Formula  Space group  Method  Result
V₆AlAs  Pm3̄, no. 200  r²SCAN  number of electrons in occupied 4p states per As atom 3.8; centroid of the occupied As 4p PDOS (E_F = 0) -4.72 eV
NaCa₂EuF₈  I4/mmm, no. 139  r²SCAN  J_s 0.43 T